First-principles data

Ga7AsSb6 [R3m, no. 160] by r2SCAN -> lattice constant a 4.294 Å, lattice constant c 73.56 Å, density 5.485 g/cm³, mean distance to the nearest neighbour 2.609 Å
indium(II) sulfide [P63/mmc, no. 194] by PBEsol+D3(BJ) -> calculated smallest direct gap 0.682 eV; vs experiment: InS (β, orthorhombic): smallest direct gap 2.58 eV